formula  space group  functional  result
Na10Mn13P12  P4mm  r²SCAN  ρ 3.36 g/cc; energy relative to the most stable decomposition products 26 meV atom⁻¹; cohesion energy 3.33 eV atom⁻¹; density of states at the Fermi level 0.06 per eV per atom
Rb2La3AsS4  R-3m  r2SCAN+rVV10  first-stage gravimetric sulfur release capacity 2.0 %